NaTiSi2O6 (C2/c) (+1.5% uniaxial strain along [100]) was studied in GGA-PBE, where its largest Ti–ligand distance in the first coordination shell equals 2.129 angstrom and its average lateral strain equals -0.369 %.